Formula; Space group; Case; Theory; Remark; Result
a-SiBCN (8 at.% H, Si28B24N54C8H10 supercell); -; reaction B-C + CH3OH → B-OCH3 + H-C of one molecule with one B-C bond, one 1.53 Å B-C bond singled out for a low TS, attacked B center bearing 2 N and 1 C, outgoing C attached to 2 B and 2 Si with its other bonds 86°, 113° and 129° from the one that breaks; r²SCAN+rVV10; "not checked against measurements; the glass is a bond-switching model; this glass's gap and easiest reactions may be those of defects"; energy of the pre-reaction complex relative to the gas-phase molecule and the bare glass -0.48 eV
indium(III) arsenide; -; substitutional molybdenum on the indium site, 1 × 10^20 defects per cm^3, each with charge +1 and 2 unpaired electrons, no phonon scattering by free carriers; PBEsol (partly with r²SCAN force constants) + T-matrix and Boltzmann transport; "the same calculation in r2SCAN missed its lab check on dopants that give free carriers; the defect's scattering is probably a little low; leaves out scattering by the defect's spin or reorientation; the host's gap nearly or wholly closes in this functional"; lattice thermal conductivity κL at 300 K including only the force-constant perturbation of the defect 14.8 W/m-K
cleavage of the Si–O bond by the oxygen atom of NH2OH in a Si(OSiH3)F2-OSiH3 cluster representing SiO2 in water; -; 3 extra explicit H2O, [etchant] = 1 M, associative pathway; ωB97M-V/SMD//B3LYP-D4; "this method missed its lab check; the change with temperature is unreliable"; largest free energy barrier at 80 °C measured from the reactants or any preceding minimum 63.3 kJ/mol
WC-type tantalum mononitride; -; tantalum vacancy next to substitutional rhenium on the tantalum site, lowest-energy structure on the migration pathway; DFT (PBEsol); "a rival form or path lies close; not checked against measurements"; Ω_rel -6.2 Å³
wurtzite AlN; P63mc; Ga on Al's site next to S on N's site, charge 0, spin 1/2, about Cs symmetry, nucleus: Al with 4 N at 1.89 to 1.92 Å, 2.64 Å from the atom with the most spin, mean of 2 alike; r²SCAN on HSE06 geometries; the isotropic part lacks core polarization; "²⁷Al isotropic hyperfine coupling constant -4.12 MHz; b(²⁷Al) = (A∥ − A_iso)/2 5.83 MHz"
reconstructed bare monoclinic HfO2(001) with O then replaced by S at 11.4 per nm²; -; recoil ejection of HfS from the surface, single trajectory, E_recoil = 19.54 eV, HfS with its bridging ligands kicked collectively along the outward normal, 2 Hf–O + 4 Hf–S + 2 S–Hf bonds to the surface, Hf depth 1.36 Å below the top atom, cell area 1.06 nm², 0 K; r²SCAN molecular dynamics; -; "mag. moment on the HfS (atomic spheres, 301.03 fs) 0.00 μB; mag. moment on the HfS (atomic spheres, 349.03 fs) 0.00 μB"
amorphous In-Ga-Zn oxide (In:Ga:Zn = 2:3:1); -; "O atom (bonded to 1 In, 1 Ga and 1 Zn; to 2 In, 1 Ga and 1 Zn without the defect; 2.81 Å from the defect) at an O vacancy holding two H (charge 0; as two H on metals; the missing O was bonded to 1 In and 2 Ga; nearest metals Ga at 2.0 Å, In at 2.1 Å, Ga at 2.5 Å, In at 3.0 Å and Ga at 3.4 Å)"; r2SCAN meta-GGA; "not checked against measurements; a learned potential made the glass; with the core hole its sign may differ"; "O 1s binding energy shift in the initial-state approximation, relative to the O mean in the pristine film -0.20 eV; initial-state O 1s core-level binding energy shift relative to the same atom in the defect-free structure -0.20 eV"
Ni(CO)4 adsorbed on Ni-precovered (15.6 nm⁻²) Si-terminated NiSi2(111); -; A = 1.15 nm²; rev-vdW-DF2; "an adsorbed state may be short-lived; it may split as it lands"; "shortest Ni_ads–Ni_surf distance 2.58 Å; shortest interfacial C–Ni bond, adsorbate C to surface Ni 1.84 Å; shortest interfacial O–Ni bond, adsorbate O to surface Ni 2.08 Å; longest Ni–C bond in the adsorbed species 1.94 Å; longest C–O bond in the adsorbed species 1.21 Å"
wurtzite GaN; P63mc; Ca on Ga's site next to P on N's site, net spin 1 μB at charge +2 and 0 μB at charge +1, in a metastable form at charge +1; HISS; "it has rearranged away from the named sites; one charge is never the lowest (negative U); this method missed its lab check"; "charge-state transition level (2+/1+) referenced to the VBM 1.12 eV; charge-state transition level (2+/1+) under the CBM 2.94 eV"
dimerized Si(100) (2×1) with a single F chemisorbed on every dimer atom; -; one impact of a neutral 25 eV Cl atom, perpendicular incidence, path 1.31 Å from one Si lying 2.5 Å below the top and 0.63 Å from a second Si lying 3.9 Å below the top, slab temperature 0 K, depths referenced to the highest host atom, positive downward; r²SCAN molecular dynamics; one trajectory, not a mean; "nearest-neighbor distance dNN of the projectile at 33.2 fs 2.68 Å; nearest-neighbor distance dNN of the projectile at 38.6 fs 2.38 Å; nearest-neighbor distance dNN of the projectile at 62.6 fs 1.59 Å; nearest-neighbor distance dNN of the projectile at 125.6 fs 2.41 Å; nearest-neighbor distance dNN of the projectile at 237.1 fs 2.41 Å; nearest-neighbor distance dNN of the projectile at 343.9 fs 2.21 Å"
W at the coincidence-site interface formed by joining Cu(111) to Ti(0001); -; A = 0.66 nm² per solute, coincidence lattice of 4:3 surface meshes, azimuthal rotation 30°, Ti strained by -0.6% and -0.6%; r2SCAN meta-GGA; "not checked against measurements; an idealized interface, with no sites tried inside the Ti"; min E_seg vs. substitutional solute in bulk Cu (E_seg < 0: segregation favored) -0.85 eV
SnSe2-supported SnSSe layer (Se-Sn-S bottom to top) under the AbC AcB → AbC BaC sliding transition; -; site order bottom to top, uppercase = anion, coherently strained layers; optB86b-vdW; not checked against measurements; "lattice constant 3.789 Å; change in the electrostatic potential jump, upper minus lower vacuum -41.2 mV; switchable out-of-plane polarization P_2D (half the absolute change in dipole per area) 0.182 pC/m"
gaseous TaI3; -; name: tantalum triiodide; binary-encounter-Bethe (BEB) theory on G0W0 levels//ωB97X-D3(BJ); "not checked against measurements; a ground state's spin is unsure"; "maximum total electron ionization cross section σ_max 22.2 Å²; electron energy at the ionization cross section maximum 54 eV"
In-Zn-O in the amorphous phase (In:Zn at. ratio 1:5); -; 12 In atoms, defect-free, melt-quenched sample 6; r²SCAN with semicore states; "such values missed their lab check, which had only other elements; a learned potential made the glass"; "all-site mean magnitude of C_Q (e²qQ/h) for ¹¹⁵In 209 MHz; average absolute ¹¹⁵In NQCC (C_Q) across the 5 sites bonded to 5 O atoms 203 MHz; average absolute ¹¹⁵In NQCC (C_Q) across the 6 sites bonded to 6 O atoms 205 MHz"
lone Si ad-atom on Rh(111); -; -; DFT (PBEsol); -; "adatom–Rh bond length (shortest) at the most stable site 2.29 Å; zad − z_top(clean) at the lowest-energy site 1.67 Å; Bader charge in the most favourable adsorption site 0.87 e; magnitude of the adatom's Hirshfeld magnetic moment (spin only) at the lowest-energy site 0.00 μB; relative energy of the hcp site with respect to the fcc site -0.104 eV"
Al(C2H5)3* dissociation to Al(C2H5)2* and C2H5* on Al–Co-terminated CoAl(110) with an adlayer of 14.3 Al atoms nm⁻²; -; A = 0.91 nm²; optB88-vdW//rev-vdW-DF2; "the same calculation in rev-vdW-DF2 missed its lab check on clean surfaces' barriers; an adsorbed state may be short-lived; it may split as it lands; the saddle has no imaginary mode on a rigid slab"; activation energy (Ea) relative to the adsorbed reactant state 0.01 eV